{"compound": "GaAs (F-43m) with a substitutional tellurium concentration of 1.4×10²¹ cm⁻³ (6.25% of the arsenic sublattice)", "system": "neutral dopants on a regular lattice, r2SCAN cell of the dopant-free crystal", "method": "r²SCAN", "remark": "not checked against measurements", "(E_F − E_CBM)_SOC − (E_F − E_CBM)_noSOC for the rigid-band pristine host with the same number of electrons [eV]": -0.001}